| Formula | Case | Functional | Remark | Result |
|---|---|---|---|---|
| (0001) face of ruthenium with atomic oxygen adsorbed in one of every four hcp hollows (2×2 periodicity) | reaction Ru(EtCp)2 → C14H17Ru* + H* (by C-H scission, on the surface's metal atoms; Ru(EtCp)2 = bis(ethylcyclopentadienyl)ruthenium), cell footprint 1.01 nm², gas pressure set to 10 Pa | transition-state theory on optB88-vdW//r2SCAN+rVV10 | r2SCAN+rVV10 missed its lab check on sticking probabilities | log10 of the reverse rate constant in s⁻¹ at 250 °C 10.9; log10 of the reactive sticking probability at 250 °C 0.0 |
| clean (110) facet of W | reaction MoCl5 → MoCl4* + Cl* at a full inhibitor layer of 1-hexyne (bound by BuCCH → C6H9* + ½ H2; 5.4 per nm²), less one molecule per cell,, cell footprint 1.48 nm², gas pressure set to 10 Pa | transition-state theory on r2SCAN+rVV10 | not checked against measurements; an unconfirmed saddle; other bonds change too; the inhibitors move aside, over an unknown barrier; the top may be a constrained point on the way into the layer; with estimated vibrations | log10 of the reverse rate constant in s⁻¹ at 400 °C 11.2 |
| clean TiN(100) surface | reaction MoCl5 → MoCl4* + Cl* at a full inhibitor layer of butyltrihydroxysilane (bound by Si(nBu)(OH)3 → SiC4H11O3* + ½ H2; 5.6 per nm²), less one molecule per cell,, cell footprint 1.78 nm², gas pressure set to 10 Pa | transition-state theory on r2SCAN+rVV10 | not checked against measurements; a product has no bond to the surface, and might desorb; an unconfirmed saddle; with estimated vibrations | log10 of the reverse rate constant in s⁻¹ at 400 °C 4.8 |
| a-HfO2 (6.7 OH/nm²) | reaction Hf(NMe2)4 → HfC8H24N4(H)* (in which the surface's O-H bond parts, with what it took from the surface in brackets; Hf(NMe2)4 = tetrakis(dimethylamido)hafnium) at a full inhibitor layer of hexanethiol (bound by HexSH + OH* → C6H13S* + H2O; 4.2 per nm²), cell footprint 1.19 nm², gas pressure set to 10 Pa | transition-state theory on HSE06-D3(BJ)//r2SCAN+rVV10 | not checked against measurements; one patch of a glass that a learned potential made; other bonds change too; with estimated vibrations | log10 of the reverse rate constant in s⁻¹ at 250 °C 0.6 |